DFT results

With r2SCAN, we obtain for CuSeS in P213 a mean atomic volume of 18 Å³/atom. With PBEsol, quasi-harmonic to first order, we obtain for K2NaInAs2 in #72 an average linear thermal expansion coefficient at 300 K (PBEsol) of 27.5 ppm/°C, a Grüneisen γ (PBEsol, 300 K) of 1.30 and an isochoric thermal pressure coefficient at 300 K calculated with the PBEsol functional of 1.80 MPa/K. Calculations on Ni3AgAs2Se2 in #164 (treated as non-magnetic) with r2SCAN yield a shear modulus of 20 GPa and an elastic modulus of 57 GPa. With r2SCAN, we obtain for TlCrO3 in #62 a total magnetic moment per atom of 0.0 μ_B/atom. Calculations on BaZn5 in #63 with r2SCAN yield a total magnetic moment per atom of 0.0 μ_B/atom. Calculations on CdInAlTe4 in #82 with HSE06 yield a formation energy of -0.5 eV/atom. Calculations on Hf2ICl5 in #38 with HSE06 yield a calculated smallest direct gap of 0.82 eV. With optB86b-vdW, we obtain for α-tin selenide in #62 an exfoliation energy (E_exf) of 35.1 meV Å⁻².